First-principles data

[r²SCAN] YbTcRhSi2 in I-4m2: Yb 5d orbital occupancy per atom = 1.8, mean energy of the filled ytterbium 5d states measured from the Fermi level = -3.93 eV, Yb 4f orbital occupancy per atom = 13.6, mean energy of the filled ytterbium 4f states measured from the Fermi level = -0.60 eV, Tc 4d orbital occupancy per atom = 6.4, mean energy of the filled technetium 4d states measured from the Fermi level = -2.12 eV
[r²SCAN] K2CdZrO4 in P2/m: O 2p orbital occupancy per atom = 5.1, centroid of the occupied O 2p PDOS (E_VBM = 0) = -2.08 eV